DFT results

DFT (r2SCAN) gives ScZrTaO6 (space group P42nm, No. 102) an ε_inf of 4.77, a vibrational part of the static dielectric constant of 30.2, a refractive index (RI) of 2.18, a n_max − n_min of 0.120, an electronic zero-frequency reflectivity R(0) of 0.138 and a clamped-ion polarisability of 14.6 Å³ per formula unit.
r2SCAN+rVV10 gives Ga2Se2S (space group I41md, No. 109) a vibrational free energy at 50 K of 32 meV/atom, a vibrational free energy at 100 K of 28 meV/atom, a vibrational free energy at 200 K of 7 meV/atom, a vibrational free energy at 298 K of -24 meV/atom, a vibrational free energy at 600 K of -162 meV/atom and a vibrational free energy at 1000 K of -403 meV/atom.